{"formula": "pristine (110) facet of GaAs", "case": "recoil ejection of As from the surface, kick 25° from the outward normal at a random open azimuth to the As atom, which has 3 As-Ga bonds to the surface and is outermost, 1.35 nm² cell at 0 K, one trajectory after a recoil of 9.215 eV", "xc": "r2SCAN molecular dynamics", "maximum restoring force F_max on As [eV/Å]": 3.18, "As rise at F_max [angstrom]": 1.42, "polar ejection angle θ as the As clears the surface [degrees]": 57, "lateral kinetic energy of the As atom as it clears the surface [eV]": 1.40, "kinetic energy Ek of the slab as the arsenic atom comes free of the surface [eV]": 0.76, "maximum slab-atom displacement d_max as the As clears the surface [angstrom]": 1.76}